Task: estimate the DFT-HSE06 result for Ge substituting for In in Sc2InSe [R-3m] (1 in 7).
Answer: mean density of states in a window of roughly ±0.4 eV centred on EF 0.348 states/eV per atom

Q: What does LAK give for the (10-11) surface of SrMg2H6 [P-31m, trigonal] (10.0-Å-thick slab)?
A: The valence band maximum below the vacuum level is 5.63 eV.

Task: estimate the DFT-PBEsol result for Pd_Ag (9-fold site) in CaAg4Al6 [P-6m2, hexagonal] (1 in every 12 substituted).
Answer: mean density of states in a window of roughly ±0.4 eV centred on EF 0.302 states/eV per atom

Task: estimate the DFT-HSE06 result for As_Sn (q = 0) (site 3 of 3) in Ba2Au3Sn4As [P-4m2, tetragonal] (30-atom host supercell).
Answer: mean density of states in a window of roughly ±0.4 eV centred on EF 0.330 states/eV per atom

Task: estimate the rev-vdW-DF2 result for P substituting for Se (site 1 of 5) in W3MoS3Se5 [P3m1] (1 in 15).
Answer: unit-cell parameter a 3.252 angstrom, length of lattice vector c 25.43 angstrom, doped-site bond distance d_avg, averaged over the 3 nearest neighbours 2.434 angstrom and change in average atomic volume -0.748 %

Q: What does WC give for Ge_S (q = 0) (5-fold site) in Ge6S3SeTe2 [P1, triclinic] (24-atom host supercell, chemical potentials taken from the elemental phases) (remark: doubtful: it includes the strain energy of another functional's geometry)?
A: The E_f is 1.64 eV.

Q: What does DFT-r2SCAN give for La_Ca (next to 1 Ca, 12 Pt and 3 Sr) in SrCa3Pt8 [Cm, monoclinic] (1 in every 9 substituted)?
A: The substitutional energy is -0.47 eV.

Q: What does DFT-HSE06 give for Al_Ga (site 8 of 8) in Ga8As7Sb [P3m1, trigonal] (4.17% Al-doped) (remark: doubtful: differences from other cells or methods may come from unequal k-meshes, smearings or other settings)?
A: The calculated largest energy gap near the Fermi level is 0.487 eV and the calculated energy gap between occupied and unoccupied states is 0.487 eV.